compound, system, functional, remark, result
"antipolar orthorhombic (Pbca) Hf0.5Zr0.5O2 with La on 12.5% of the cation sites, Ge on 6.25% of the cation sites and compensating vacancies on 3.12% of the O sites", "stress-free, one quasi-random Hf13Zr13La4Ge2O62 cell", r2SCAN, not checked against measurements, calculated band gap (counting any defect levels) 4.2 eV
antipolar orthorhombic (Pbca) HfO2 with Mg on 3.12% of the cation sites and compensating vacancies on 1.56% of the O sites, "clamped to the polar phase's (001) plane at -2% biaxial strain, in its own lowest orientation, one quasi-random Hf31MgO63 cell", r2SCAN+rVV10, not checked against measurements, calculated band gap (counting any defect levels) 4.3 eV
C-alloyed polar Pca2₁ ZrO2 with C on 6.25% of cation sites, "fully relaxed, one Zr30C2O64 SQS, uniform shift-across (SA) switching path through Pbcm, O passing through the cation planes", HSE06 on r2SCAN+rVV10 geometries, -, calculated band gap (at the transition state) 5.1 eV
Fe-doped monoclinic Hf0.5Zr0.5O2 (P21/c) with Fe on 12.5% of cation sites and charge-compensating vacancies on 3.12% of O sites, "unstressed, disorder represented by a single Hf14Zr14Fe4O62 quasirandom cell", LDA, not checked against measurements, calculated band gap (counting any defect levels) 0.4 eV